First-principles data

HSE06+SOC predicts that p-type carriers in CaAg4F6 in P1, triclinic (remark: The holes are so heavy that they may hop rather than move in bands, which the calculation assumes) has a Seebeck coefficient at 600 K (doping 1e+18 per cm³) of 815 μV/K, a Seebeck coefficient at 600 K (doping 1e+19 per cm³) of 617 μV/K, a Seebeck coefficient at 600 K (doping 1e+20 per cm³) of 418 μV/K and a Seebeck coefficient at 600 K (doping 1e+21 per cm³) of 218 μV/K.
r2SCAN+SOC predicts that holes in Sc2TiRh5B2 in P4/mbm (remark: The undoped crystal's own electrons and holes change the coefficient by 10 μV/K or more up to 10²¹ per cm³ at 300 K, up to 10²¹ at 600 K and up to 10²¹ at 900 K, and the second set's often at heavier doping and lower temperature too. Those values, of which some even have their sign reversed, hang on the overlap, and on giving electrons and holes the same relaxation time. r2SCAN can close a real gap) has a Seebeck coefficient at 600 K (doping 1e+18 per cm³) of -9 μV/K, a Seebeck coefficient at 600 K (doping 1e+19 per cm³) of -9 μV/K, a Seebeck coefficient at 600 K (doping 1e+20 per cm³) of -9 μV/K and a Seebeck coefficient at 600 K (doping 1e+21 per cm³) of -8 μV/K.
r2SCAN+SOC predicts that p-type carriers in ZnSb2F8 in C2/m, monoclinic has a Seebeck coefficient at 600 K (doping 1e+18 per cm³) of 779 μV/K, a Seebeck coefficient at 600 K (doping 1e+19 per cm³) of 581 μV/K, a Seebeck coefficient at 600 K (doping 1e+20 per cm³) of 383 μV/K and a Seebeck coefficient at 600 K (doping 1e+21 per cm³) of 184 μV/K.
r2SCAN+SOC gives electrons in the conduction band of ordered CuIn0.5Ga0.5Se2 in I-42m, tetragonal (remark: The undoped crystal's own electrons and holes change the coefficient by 10 μV/K or more up to 10¹⁸ per cm³ at 600 K and up to 10¹⁹ at 900 K, and the second set's often at heavier doping and lower temperature too. Those values hang on the gap, and on giving electrons and holes the same relaxation time. r2SCAN usually makes a gap too narrow. HSE06 gives these bands a gap of 0.78 eV) a Seebeck coefficient at 600 K (doping 1e+18 per cm³) of -95 μV/K and a Seebeck coefficient at 600 K (doping 1e+19 per cm³) of -100 μV/K.
HSE06+SOC predicts that electrons in the conduction band of PtP2S6 in C2, monoclinic has a Seebeck coefficient at 600 K (doping 1e+18 per cm³) of -727 μV/K, a Seebeck coefficient at 600 K (doping 1e+19 per cm³) of -529 μV/K, a Seebeck coefficient at 600 K (doping 1e+20 per cm³) of -335 μV/K and a Seebeck coefficient at 600 K (doping 1e+21 per cm³) of -154 μV/K.
HSE06+SOC predicts that holes in BaSr2As4 in Fdd2 has a Seebeck coefficient at 600 K (doping 1e+18 per cm³) of 710 μV/K, a Seebeck coefficient at 600 K (doping 1e+19 per cm³) of 511 μV/K, a Seebeck coefficient at 600 K (doping 1e+20 per cm³) of 314 μV/K and a Seebeck coefficient at 600 K (doping 1e+21 per cm³) of 127 μV/K.
r2SCAN+SOC predicts that electrons in the conduction band of PtS2 in R-3m, rhombohedral has a Seebeck coefficient at 600 K (doping 1e+18 per cm³) of -685 μV/K, a Seebeck coefficient at 600 K (doping 1e+19 per cm³) of -487 μV/K, a Seebeck coefficient at 600 K (doping 1e+20 per cm³) of -297 μV/K and a Seebeck coefficient at 600 K (doping 1e+21 per cm³) of -150 μV/K.
HSE06+SOC gives holes in MgHgSi2P4 in I-4 a Seebeck coefficient at 600 K (doping 1e+18 per cm³) of 747 μV/K, a Seebeck coefficient at 600 K (doping 1e+19 per cm³) of 549 μV/K, a Seebeck coefficient at 600 K (doping 1e+20 per cm³) of 353 μV/K and a Seebeck coefficient at 600 K (doping 1e+21 per cm³) of 166 μV/K.
r2SCAN+SOC gives holes in GaGeAsS in P3m1 (remark: The undoped crystal's own electrons and holes change the coefficient by 10 μV/K or more up to 10¹⁸ per cm³ at 900 K, and the second set's often at heavier doping and lower temperature too. Those values hang on the gap, and on giving electrons and holes the same relaxation time. r2SCAN usually makes a gap too narrow. HSE06 gives these bands a gap of 1.50 eV) a Seebeck coefficient at 600 K (doping 1e+18 per cm³) of 542 μV/K, a Seebeck coefficient at 600 K (doping 1e+19 per cm³) of 345 μV/K, a Seebeck coefficient at 600 K (doping 1e+20 per cm³) of 160 μV/K and a Seebeck coefficient at 600 K (doping 1e+21 per cm³) of 48 μV/K.
r2SCAN+SOC predicts that electrons in the conduction band of Ba2Ca2BiAsO in I4mm, tetragonal (remark: The undoped crystal's own electrons and holes change the coefficient by 10 μV/K or more up to 10¹⁹ per cm³ at 600 K and up to 10¹⁹ at 900 K, and the second set's often at heavier doping and lower temperature too. Those values hang on the gap, and on giving electrons and holes the same relaxation time. r2SCAN usually makes a gap too narrow. HSE06 gives these bands a gap of 0.39 eV) has a Seebeck coefficient at 600 K (doping 1e+18 per cm³) of -109 μV/K, a Seebeck coefficient at 600 K (doping 1e+19 per cm³) of -216 μV/K and a Seebeck coefficient at 600 K (doping 1e+20 per cm³) of -92 μV/K.
HSE06+SOC predicts that electrons in the conduction band of CuAu-ordered GaAs0.5P0.5 has a Seebeck coefficient at 600 K (doping 1e+18 per cm³) of -543 μV/K, a Seebeck coefficient at 600 K (doping 1e+19 per cm³) of -354 μV/K, a Seebeck coefficient at 600 K (doping 1e+20 per cm³) of -207 μV/K and a Seebeck coefficient at 600 K (doping 1e+21 per cm³) of -91 μV/K.
r2SCAN+SOC gives p-type carriers in ordered Mg0.75Cd0.25O in Pmn21, orthorhombic a Seebeck coefficient at 600 K (doping 1e+18 per cm³) of 816 μV/K, a Seebeck coefficient at 600 K (doping 1e+19 per cm³) of 618 μV/K, a Seebeck coefficient at 600 K (doping 1e+20 per cm³) of 420 μV/K and a Seebeck coefficient at 600 K (doping 1e+21 per cm³) of 225 μV/K.
r2SCAN+SOC predicts that electrons in the conduction band of PbPtF6 in R-3m, rhombohedral has a Seebeck coefficient at 600 K (doping 1e+18 per cm³) of -555 μV/K, a Seebeck coefficient at 600 K (doping 1e+19 per cm³) of -359 μV/K, a Seebeck coefficient at 600 K (doping 1e+20 per cm³) of -182 μV/K and a Seebeck coefficient at 600 K (doping 1e+21 per cm³) of -87 μV/K.
r2SCAN+SOC gives electrons in the conduction band of BaZnV2O7 in P21/c, monoclinic (remark: The electrons are so heavy that they may hop rather than move in bands, which the calculation assumes) a Seebeck coefficient at 600 K (doping 1e+18 per cm³) of -793 μV/K, a Seebeck coefficient at 600 K (doping 1e+19 per cm³) of -595 μV/K, a Seebeck coefficient at 600 K (doping 1e+20 per cm³) of -396 μV/K and a Seebeck coefficient at 600 K (doping 1e+21 per cm³) of -195 μV/K.
r2SCAN+SOC gives holes in perovskite YGaO3 in Pnma a Seebeck coefficient at 600 K (doping 1e+18 per cm³) of 854 μV/K, a Seebeck coefficient at 600 K (doping 1e+19 per cm³) of 655 μV/K, a Seebeck coefficient at 600 K (doping 1e+20 per cm³) of 458 μV/K and a Seebeck coefficient at 600 K (doping 1e+21 per cm³) of 266 μV/K.
HSE06+SOC gives p-type carriers in Ag3SiP7 in P21/m, monoclinic a Seebeck coefficient at 600 K (doping 1e+18 per cm³) of 589 μV/K, a Seebeck coefficient at 600 K (doping 1e+19 per cm³) of 392 μV/K, a Seebeck coefficient at 600 K (doping 1e+20 per cm³) of 203 μV/K and a Seebeck coefficient at 600 K (doping 1e+21 per cm³) of 72 μV/K.
r2SCAN+SOC predicts that holes in TaS5 in P21/m (remark: The undoped crystal's own electrons and holes change the coefficient by 10 μV/K or more up to 10²¹ per cm³ at 300 K, up to 10²¹ at 600 K and up to 10²¹ at 900 K, and the second set's often at heavier doping and lower temperature too. Those values, of which some even have their sign reversed, hang on the overlap, and on giving electrons and holes the same relaxation time. r2SCAN can close a real gap. HSE06 gives these bands no gap) has a Seebeck coefficient at 600 K (doping 1e+18 per cm³) of -11 μV/K, a Seebeck coefficient at 600 K (doping 1e+19 per cm³) of -11 μV/K, a Seebeck coefficient at 600 K (doping 1e+20 per cm³) of -12 μV/K and a Seebeck coefficient at 600 K (doping 1e+21 per cm³) of -15 μV/K.
HSE06+SOC gives electrons in 15R-SiC in R3m a Seebeck coefficient at 600 K (doping 1e+18 per cm³) of -558 μV/K, a Seebeck coefficient at 600 K (doping 1e+19 per cm³) of -361 μV/K and a Seebeck coefficient at 600 K (doping 1e+21 per cm³) of -50 μV/K.
HSE06+SOC gives electrons in TlBSe3 in Cc a Seebeck coefficient at 600 K (doping 1e+18 per cm³) of -531 μV/K, a Seebeck coefficient at 600 K (doping 1e+19 per cm³) of -336 μV/K, a Seebeck coefficient at 600 K (doping 1e+20 per cm³) of -164 μV/K and a Seebeck coefficient at 600 K (doping 1e+21 per cm³) of -61 μV/K.
HSE06+SOC gives electrons in the conduction band of ScAgGe in P-62m, hexagonal a Seebeck coefficient at 600 K (doping 1e+18 per cm³) of -9 μV/K, a Seebeck coefficient at 600 K (doping 1e+19 per cm³) of -9 μV/K, a Seebeck coefficient at 600 K (doping 1e+20 per cm³) of -14 μV/K and a Seebeck coefficient at 600 K (doping 1e+21 per cm³) of -23 μV/K.
HSE06+SOC gives p-type carriers in SrAg4Sb2 in R-3m, rhombohedral a Seebeck coefficient at 600 K (doping 1e+18 per cm³) of -27 μV/K, a Seebeck coefficient at 600 K (doping 1e+19 per cm³) of -27 μV/K, a Seebeck coefficient at 600 K (doping 1e+20 per cm³) of -24 μV/K and a Seebeck coefficient at 600 K (doping 1e+21 per cm³) of 17 μV/K.
HSE06+SOC gives electrons in the conduction band of Hf2ZrSe6 in C2/m, monoclinic a Seebeck coefficient at 600 K (doping 1e+18 per cm³) of -620 μV/K, a Seebeck coefficient at 600 K (doping 1e+19 per cm³) of -424 μV/K, a Seebeck coefficient at 600 K (doping 1e+20 per cm³) of -232 μV/K and a Seebeck coefficient at 600 K (doping 1e+21 per cm³) of -74 μV/K.
r2SCAN+SOC gives p-type carriers in CsHgBr3 in P3121, trigonal a Seebeck coefficient at 600 K (doping 1e+18 per cm³) of 659 μV/K, a Seebeck coefficient at 600 K (doping 1e+19 per cm³) of 461 μV/K, a Seebeck coefficient at 600 K (doping 1e+20 per cm³) of 263 μV/K and a Seebeck coefficient at 600 K (doping 1e+21 per cm³) of 67 μV/K.
r2SCAN+SOC gives p-type carriers in CsLi2Cl3 in Pbcn, orthorhombic a Seebeck coefficient at 600 K (doping 1e+18 per cm³) of 786 μV/K, a Seebeck coefficient at 600 K (doping 1e+19 per cm³) of 588 μV/K, a Seebeck coefficient at 600 K (doping 1e+20 per cm³) of 390 μV/K and a Seebeck coefficient at 600 K (doping 1e+21 per cm³) of 202 μV/K.
HSE predicts that electrons in KNdPdO3 in C2/m has a Seebeck coefficient at 600 K (doping 1e+18 per cm³) of -678 μV/K, a Seebeck coefficient at 600 K (doping 1e+19 per cm³) of -479 μV/K, a Seebeck coefficient at 600 K (doping 1e+20 per cm³) of -280 μV/K and a Seebeck coefficient at 600 K (doping 1e+21 per cm³) of -88 μV/K.
r2SCAN+SOC gives p-type carriers in α-MoTe2 (remark: The undoped crystal's own electrons and holes change the coefficient by 10 μV/K or more up to 10¹⁹ per cm³ at 900 K, and the second set's often at heavier doping and lower temperature too. Those values, of which some even have their sign reversed, hang on the gap, and on giving electrons and holes the same relaxation time. r2SCAN usually makes a gap too narrow. HSE06 gives these bands a gap of 1.15 eV) a Seebeck coefficient at 600 K (doping 1e+18 per cm³) of 679 μV/K, a Seebeck coefficient at 600 K (doping 1e+19 per cm³) of 489 μV/K, a Seebeck coefficient at 600 K (doping 1e+20 per cm³) of 294 μV/K and a Seebeck coefficient at 600 K (doping 1e+21 per cm³) of 124 μV/K.
HSE gives electrons in the conduction band of KNaNdTaO5 in P4/nmm, tetragonal a Seebeck coefficient at 600 K (doping 1e+18 per cm³) of -576 μV/K, a Seebeck coefficient at 600 K (doping 1e+19 per cm³) of -378 μV/K, a Seebeck coefficient at 600 K (doping 1e+20 per cm³) of -190 μV/K and a Seebeck coefficient at 600 K (doping 1e+21 per cm³) of -50 μV/K.
r2SCAN+SOC gives holes in AgSnAsTe3 in P21/m (remark: The undoped crystal's own electrons and holes change the coefficient by 10 μV/K or more up to 10¹⁹ per cm³ at 600 K and up to 10²⁰ at 900 K, and the second set's often at heavier doping and lower temperature too. Those values, of which some even have their sign reversed, hang on the gap, and on giving electrons and holes the same relaxation time. r2SCAN usually makes a gap too narrow. HSE06 gives these bands a gap of 0.54 eV) a Seebeck coefficient at 600 K (doping 1e+18 per cm³) of -53 μV/K, a Seebeck coefficient at 600 K (doping 1e+19 per cm³) of 258 μV/K, a Seebeck coefficient at 600 K (doping 1e+20 per cm³) of 242 μV/K and a Seebeck coefficient at 600 K (doping 1e+21 per cm³) of 72 μV/K.
HSE06+SOC gives electrons in the conduction band of Ba2Ga2SiO7 in P21, monoclinic a Seebeck coefficient at 600 K (doping 1e+18 per cm³) of -469 μV/K, a Seebeck coefficient at 600 K (doping 1e+19 per cm³) of -274 μV/K and a Seebeck coefficient at 600 K (doping 1e+20 per cm³) of -107 μV/K.
r2SCAN+SOC predicts that holes in Mg2AlTaN4 in Pmn21 has a Seebeck coefficient at 600 K (doping 1e+18 per cm³) of 774 μV/K, a Seebeck coefficient at 600 K (doping 1e+19 per cm³) of 576 μV/K, a Seebeck coefficient at 600 K (doping 1e+20 per cm³) of 381 μV/K and a Seebeck coefficient at 600 K (doping 1e+21 per cm³) of 201 μV/K.
r2SCAN+SOC gives p-type carriers in Mg3Al14O24 in Cm, monoclinic (remark: The holes are so heavy that they may hop rather than move in bands, which the calculation assumes) a Seebeck coefficient at 600 K (doping 1e+18 per cm³) of 745 μV/K, a Seebeck coefficient at 600 K (doping 1e+19 per cm³) of 547 μV/K, a Seebeck coefficient at 600 K (doping 1e+20 per cm³) of 347 μV/K and a Seebeck coefficient at 600 K (doping 1e+21 per cm³) of 136 μV/K.
r2SCAN+SOC predicts that electrons in the conduction band of Sr3Lu4O9 in R32, rhombohedral has a Seebeck coefficient at 600 K (doping 1e+18 per cm³) of -490 μV/K, a Seebeck coefficient at 600 K (doping 1e+19 per cm³) of -294 μV/K, a Seebeck coefficient at 600 K (doping 1e+20 per cm³) of -121 μV/K and a Seebeck coefficient at 600 K (doping 1e+21 per cm³) of -9 μV/K.